Computed values

According to DFT-HSE06, a (10-10) film of YNi2Ge (about 10 Å thick (on the ordered crystal's own axes), with Co for the outermost Ni) has a density of states within about 0.2 eV of the Fermi level of 0.373 states/eV per atom, a spin polarisation near the Fermi level of -6.80 % and a largest spin moment on one atom of 1.913 μB.

At the DFT-PBEsol level, the (001) Ag2Pd surface in I4/mmm, tetragonal (thickness t = 17.8 Å) shows a density of states within about 0.2 eV of the Fermi level of 0.361 states/eV per atom.

At the rMS-RPBEl level, the (010) surface of PtAg in Pmmn (11.8 Å film) (remark: doubtful: the cells may differ in a second way, such as a distortion that only some of them made, so their differences needn't come from the stated change) shows a density of states within about 0.2 eV of the Fermi level of 0.565 states/eV per atom.

According to DFT-PBEsol, the (001) surface of Pd3AuCu in C2/c (4.5 Å film) has a density of states within about 0.2 eV of the Fermi level of 1.555 states/eV per atom.

At the optB88-vdW level, WTaO4 in Cm, monoclinic shows a density of states within about 0.2 eV of the Fermi level of 0.346 states/eV per atom.

According to HSE12+SOC, the (100) Nb3Zr2Hf2N7 surface in C2/m, monoclinic (thickness t = 9.9 Å) (remark: doubtful) has a density of states within about 0.2 eV of the Fermi level of 0.326 states/eV per atom.

At the DFT (LDA) level, the (010) V2TaN surface in C2/m, monoclinic (thickness t = 8.7 Å) shows a density of states within about 0.2 eV of the Fermi level of 0.855 states/eV per atom.

According to BEEF-vdW, the (010) Al3CuRu2 surface in Cmmm, orthorhombic (thickness t = 6.2 Å) has a density of states within about 0.2 eV of the Fermi level of 0.453 states/eV per atom.

According to DFT-r2SCAN, the (11-20) surface of HfTi3C2N2 in R3m (6.1 Å film) has a density of states within about 0.2 eV of the Fermi level of 0.505 states/eV per atom.

At the DFT-PBEsol level, a (0001) film of FeCo4 (about 8 Å thick ({111} on the underlying cubic axes), with Ni for the outermost Co) shows a density of states within about 0.2 eV of the Fermi level of 1.165 states/eV per atom, a spin polarisation near the Fermi level of -64.94 % and a largest spin moment on one atom of 2.495 μB.

At the MS-PBEl level, the (110) CuTiZr2 surface in P4/mmm, tetragonal (thickness t = 10.8 Å) (remark: doubtful) shows a density of states within about 0.2 eV of the Fermi level of 1.266 states/eV per atom.

At the HISS+SOC level, a (11-20)-oriented slab of YMg2As2 (thickness ≈ 11 Å, indices referred to the ordered cell, Cd substituted for the outermost Mg) shows a density of states within about 0.2 eV of the Fermi level of 0.249 states/eV per atom.